Calculated properties

## epsilon carbide (CFe3), -0.75% biaxial strain in the (0001) plane
PBEsol+DMFT results
long-time d-shell moment in the paramagnet (maximum over sites): 1.045 Bohr magnetons
largest unscreened (instantaneous) d-shell local moment: 2.029 Bohr magnetons
QP mass enhancement: 2.462

## Fe6Ga2N (#123)
PBEsol+DMFT results
long-time d-shell moment in the paramagnet (maximum over sites): 1.693 Bohr magnetons
largest unscreened (instantaneous) d-shell local moment: 2.276 Bohr magnetons

## MnNi4Y (#216)
PBEsol+DMFT results
long-time d-shell moment in the paramagnet (maximum over sites): 3.859 Bohr magnetons
largest unscreened (instantaneous) d-shell local moment: 3.954 Bohr magnetons

## Se6Sn2V (#12), +2% uniaxial strain along [010]
PBEsol+DMFT results
long-time d-shell moment in the paramagnet (maximum over sites): 1.329 Bohr magnetons
largest unscreened (instantaneous) d-shell local moment: 2.090 Bohr magnetons
QP mass enhancement: 2.137

## CuMn2S4Sn (#121), on the lattice of Mn2AgSnS4
PBEsol+DMFT results
long-time d-shell moment in the paramagnet (maximum over sites): 4.339 Bohr magnetons
largest unscreened (instantaneous) d-shell local moment: 4.399 Bohr magnetons

## paramelaconite (Cu4O3), -1.5% uniaxial strain along [100]
PBEsol+DMFT results
long-time d-shell moment in the paramagnet (maximum over sites): 0.841 Bohr magnetons
largest unscreened (instantaneous) d-shell local moment: 0.945 Bohr magnetons

## Ni7V (#139)
PBEsol+DMFT results
long-time d-shell moment in the paramagnet (maximum over sites): 0.252 Bohr magnetons
largest unscreened (instantaneous) d-shell local moment: 1.882 Bohr magnetons
QP mass enhancement: 1.807

## CuAl2-type FeSn2, +4.5% shear strain between [100] and [001]
PBEsol+DMFT results
long-time d-shell moment in the paramagnet (maximum over sites): 1.194 Bohr magnetons
largest unscreened (instantaneous) d-shell local moment: 2.007 Bohr magnetons
QP mass enhancement: 3.224

## V3MnGa2C2 (P-6m2)
PBEsol+DMFT results
long-time d-shell moment in the paramagnet (maximum over sites): 1.654 Bohr magnetons
largest unscreened (instantaneous) d-shell local moment: 2.477 Bohr magnetons

## MnPt15 (#221)
PBEsol+DMFT results
long-time d-shell moment in the paramagnet (maximum over sites): 4.100 Bohr magnetons
largest unscreened (instantaneous) d-shell local moment: 4.203 Bohr magnetons

## N2Ti (#58), on the lattice of RuN2
PBEsol+DMFT results
long-time d-shell moment in the paramagnet (maximum over sites): 0.027 Bohr magnetons
largest unscreened (instantaneous) d-shell local moment: 1.325 Bohr magnetons

## FePd4Zn (#123), +3.6% shear strain between [110] and [001]
PBEsol+DMFT results
remark: not the ground state
long-time d-shell moment in the paramagnet (maximum over sites): 2.870 Bohr magnetons
largest unscreened (instantaneous) d-shell local moment: 2.999 Bohr magnetons

## Co (Pm-3n)
PBEsol+DMFT results
long-time d-shell moment in the paramagnet (maximum over sites): 0.948 Bohr magnetons
largest unscreened (instantaneous) d-shell local moment: 1.657 Bohr magnetons
QP mass enhancement: 2.532

## AlMo4Sn (#97)
PBEsol+DMFT results
long-time d-shell moment in the paramagnet (maximum over sites): 0.155 Bohr magnetons
largest unscreened (instantaneous) d-shell local moment: 1.791 Bohr magnetons
QP mass enhancement: 1.151

## NiPdSn2O8 (Imm2)
PBEsol+DMFT results
long-time d-shell moment in the paramagnet (maximum over sites): 0.044 Bohr magnetons
largest unscreened (instantaneous) d-shell local moment: 1.197 Bohr magnetons

## FePt3 (#139), -0.75% biaxial strain in the (001) plane
PBEsol+DMFT results
long-time d-shell moment in the paramagnet (maximum over sites): 2.725 Bohr magnetons
largest unscreened (instantaneous) d-shell local moment: 2.913 Bohr magnetons

## Mn2Ni3Pd2 (#12)
PBEsol+DMFT results
long-time d-shell moment in the paramagnet (maximum over sites): 3.713 Bohr magnetons
largest unscreened (instantaneous) d-shell local moment: 3.838 Bohr magnetons

## CaCoP2Rh (#119), at 12 GPa
PBEsol+DMFT results
long-time d-shell moment in the paramagnet (maximum over sites): 0.325 Bohr magnetons
largest unscreened (instantaneous) d-shell local moment: 1.384 Bohr magnetons
QP mass enhancement: 1.393

## B4Ni7Pt (#35)
PBEsol+DMFT results
long-time d-shell moment in the paramagnet (maximum over sites): 0.091 Bohr magnetons
largest unscreened (instantaneous) d-shell local moment: 1.045 Bohr magnetons
QP mass enhancement: 1.353

## B4Fe3Mn (#25)
PBEsol+DMFT results
long-time d-shell moment in the paramagnet (maximum over sites): 1.338 Bohr magnetons
largest unscreened (instantaneous) d-shell local moment: 2.276 Bohr magnetons
QP mass enhancement: 2.828

## Fe4NiPd3 (#139), +0.8% biaxial strain in the (001) plane
PBEsol+DMFT results
long-time d-shell moment in the paramagnet (maximum over sites): 2.615 Bohr magnetons
largest unscreened (instantaneous) d-shell local moment: 2.811 Bohr magnetons

## V2Pt3S4Se6 (P3m1), +0.75% biaxial strain in the (0001) plane
PBEsol+DMFT results
long-time d-shell moment in the paramagnet (maximum over sites): 1.468 Bohr magnetons
largest unscreened (instantaneous) d-shell local moment: 2.129 Bohr magnetons
QP mass enhancement: 2.324

## HfSe6Ti2 (#12)
PBEsol+DMFT results
long-time d-shell moment in the paramagnet (maximum over sites): 0.000 Bohr magnetons
largest unscreened (instantaneous) d-shell local moment: 1.473 Bohr magnetons
QP mass enhancement: 1.113

## CoNb2Ru3 (#65)
PBEsol+DMFT results
long-time d-shell moment in the paramagnet (maximum over sites): 0.276 Bohr magnetons
largest unscreened (instantaneous) d-shell local moment: 1.710 Bohr magnetons
QP mass enhancement: 1.278

## CMn2Si2Zr2 (#139)
PBEsol+DMFT results
long-time d-shell moment in the paramagnet (maximum over sites): 0.821 Bohr magnetons
largest unscreened (instantaneous) d-shell local moment: 2.026 Bohr magnetons
QP mass enhancement: 2.014

## CoMn2NbO6 (P1)
PBEsol+DMFT results
long-time d-shell moment in the paramagnet (maximum over sites): 4.813 Bohr magnetons
largest unscreened (instantaneous) d-shell local moment: 4.832 Bohr magnetons

## CuInMn2S4 (#121), on the lattice of CuMn2InSe4
PBEsol+DMFT results
long-time d-shell moment in the paramagnet (maximum over sites): 4.837 Bohr magnetons
largest unscreened (instantaneous) d-shell local moment: 4.854 Bohr magnetons

## Ag2Au6Mn (#12), +1.2% biaxial strain in the (100) plane
PBEsol+DMFT results
long-time d-shell moment in the paramagnet (maximum over sites): 3.939 Bohr magnetons
largest unscreened (instantaneous) d-shell local moment: 4.015 Bohr magnetons

## AlFe4GaNi2 (#115)
PBEsol+DMFT results
long-time d-shell moment in the paramagnet (maximum over sites): 2.408 Bohr magnetons
largest unscreened (instantaneous) d-shell local moment: 2.667 Bohr magnetons

## Li3Ni7 (#12)
PBEsol+DMFT results
long-time d-shell moment in the paramagnet (maximum over sites): 0.274 Bohr magnetons
largest unscreened (instantaneous) d-shell local moment: 1.005 Bohr magnetons
QP mass enhancement: 2.152

## CaPPd (#26)
PBEsol+DMFT results
long-time d-shell moment in the paramagnet (maximum over sites): 0.012 Bohr magnetons
largest unscreened (instantaneous) d-shell local moment: 0.693 Bohr magnetons

## TiOF2 (C2/c), on the lattice of VOF2
PBEsol+DMFT results
long-time d-shell moment in the paramagnet (maximum over sites): 0.035 Bohr magnetons
largest unscreened (instantaneous) d-shell local moment: 1.093 Bohr magnetons